First-principles data

Ag2ZrSn (P4/mmm) | DFT-r2SCAN | intensity reflection coefficient at 450 nm: 45 % | intensity reflection coefficient at 550 nm: 44 % | intensity reflection coefficient at 633 nm: 44 % | intensity reflection coefficient at 650 nm: 44 %
Mg2SeS (P3m1) | DFT-r2SCAN | density of states effective mass for electrons: 0.26 m_e | N_C (300 K): 3.2e+18 cm^-3 | energy separation between the two lowest conduction bands: 1.30 eV | hole effective mass m_p*: 1.8 m_e | m_dh*: 3.6 m_e | effective valence band density of states (300 K): 1.7e+20 cm^-3